| Compound | Space group | Case | Theory | Result |
|---|---|---|---|---|
| rhombohedral BaMg(SO4)2 | #148 | - | r²SCAN | isochoric specific heat at 298 K 0.552 J/(g K) |
| trigonal YAlTeO6 | #163 | hole-type charge carriers | r2SCAN+SOC | Seebeck coefficient at 300 K (doping 1e+18 per cm³) 772 μV/K; Seebeck coefficient at 300 K (doping 1e+19 per cm³) 574 μV/K; Seebeck coefficient at 300 K (doping 1e+20 per cm³) 376 μV/K; Seebeck coefficient at 300 K (doping 1e+21 per cm³) 180 μV/K |
| Bi2O3 | P63mc | holes | r2SCAN+SOC | Seebeck coefficient at 900 K (doping 1e+18 per cm³) 751 μV/K; Seebeck coefficient at 900 K (doping 1e+19 per cm³) 553 μV/K; Seebeck coefficient at 900 K (doping 1e+20 per cm³) 354 μV/K; Seebeck coefficient at 900 K (doping 1e+21 per cm³) 155 μV/K |
| half-Heusler ZrPdPb | F-43m | - | r²SCAN | rms displacement along one axis at 0 K (Zr) 0.036 Å; rms displacement along one axis at 0 K (Pd) 0.035 Å; rms displacement along one axis at 0 K (Pb) 0.031 Å |